{"formula": "Ba1 O6 Rh1 Te1", "case": "(11-20)-oriented film, thickness ≈ 8 Å, indices referred to the ordered cell, Se substituted for the outermost O", "xc": "r²SCAN", "remark": "doubtful: the cell isn't fully relaxed", "electron affinity (EA) [eV]": 5.4}
{"formula": "Fe11Co5 intermetallic", "sg": "#123", "xc": "PBEsol+DMFT", "maximum PM-phase persistent d-shell moment [μ_B]": 2.216, "maximum instantaneous local moment of a d shell [μ_B]": 2.565}
{"formula": "C2 Hf1 N2 Ti3", "sg": "#99", "case": "Mo_Ti (site 1 of 3), on 1 of 12 sublattice sites", "xc": "HSE", "density of states within about 0.4 eV of the Fermi energy [states/eV per atom]": 0.240}
{"formula": "Mg2Pd8Zn intermetallic", "sg": "#123", "case": "Au_Mg, doped with 25% gold", "xc": "HSE", "density of states within about 0.4 eV of the Fermi energy [states/eV per atom]": 0.502}